DFT results

clean GaAs(001)-β2(2×4), neutral C atom on As's site, 2.55 nm² cell; RPBE//r2SCAN+rVV10 (remark: r2SCAN+rVV10 missed its lab check; a carrier lies partly on the slab's underside; may include the trapping of the dopant's carrier); segregation energy from the seventh atomic layer to the top atomic layer (negative if favourable): 0.55 eV; segregation energy from the seventh atomic layer to the third atomic layer (a fourfold site) (negative if favourable): -0.26 eV; segregation energy from the seventh atomic layer to the third atomic layer (a threefold site next to one anion) (negative if favourable): 0.44 eV; segregation energy from the seventh atomic layer to the fifth atomic layer (negative if favourable): 0.05 eV